{"formula": "zinc-blende GaAs", "sg": "F-43m", "case": "Mo on Ga's site, in its lowest form at each charge", "xc": "DFT (r2SCAN)", "triply degenerate eigenvalue of the elastic dipole tensor (q = -1, E_F = E_v, > 0 for dilatation of the crystal) [eV]": 1.1}
{"formula": "diamond-cubic germanium", "sg": "Fd-3m, No. 227", "case": "point defect S(Ge), ground-state configuration in each charge state", "xc": "hybrid DFT (HSE06)", "triply degenerate eigenvalue of the elastic dipole tensor (q = +2, E_F = E_v, > 0 for dilatation of the crystal) [eV]": 1.8}